First-principles data

Within hybrid DFT (HSE06), AlAuSTe (space group I2₁2₁2₁, No. 24) is found to have a computed minimum direct energy gap of 1.142 eV.

Within mTASK, YLaO₂Te (space group I4mm, No. 107) ((001) biaxial strain, ε = -1.6%) is found to have a computed minimum direct energy gap of 3.580 eV.

CuNaSe (space group Cmme, No. 67) was studied in WC, where its computed minimum direct energy gap equals 2.012 eV.

Within evGW@r²SCAN, C₄H₆N₂Te₂Pb (space group Pmmn, No. 59) (under an applied pressure of 1 GPa) is found to have a computed minimum direct energy gap of 3.493 eV.

Within PBEsol+D3, C₆H₁₈Cl₄P₂Si (space group P2₁/c, No. 14) (under an applied pressure of 0.5 GPa) is found to have a computed minimum direct energy gap of 4.203 eV.

Within GFN1-xTB (tight binding), B7N3P3As (space group Imm2) (at 8 GPa) is found to have a computed minimum direct energy gap of 2.413 eV.

Within DFT-LDA, Ga₂TeSe₄ (space group I4/m, No. 87) is found to have a computed minimum direct energy gap of 1.648 eV.

Within HSE06+D3(BJ), downeyite (SeO₂) (uniaxial strain ∥ [100]: -2.4%) is found to have a computed minimum direct energy gap of 5.222 eV and a median photon energy hν for optical transitions of 8.553 eV.

SiSe₂ (space group P3̄m1, No. 164) (uniaxial strain ∥ [112̄0]: -3%) was studied in HSE06+D3, where its computed minimum direct energy gap equals 1.895 eV, its strain-induced change in total energy equals 10.79 meV/atom and its uniaxial stress σ (positive in tension) equals -5.536 GPa.

Al₂Ca₂Se₅ (space group P3̄m1, No. 164) was studied in HSE06+D3, where its computed minimum direct energy gap equals 1.760 eV, its VRH shear modulus G equals 16.90 GPa, its polycrystalline Young's modulus (Hill) equals 42.80 GPa, its elastic tensor component C11 equals 80.24 GPa, its elastic tensor component C12 equals 29.63 GPa and its elastic tensor component C13 equals 12.10 GPa.

GaZn₂LiS₄ (space group I4̄2m, No. 121) ((100) biaxial strain, ε = -1.6%) was studied in B1WC, where its computed minimum direct energy gap equals 3.577 eV.

Within r²SCAN50, Cd4Mg3ZnS2Te6 (space group Cm) is found to have a computed minimum direct energy gap of 3.953 eV.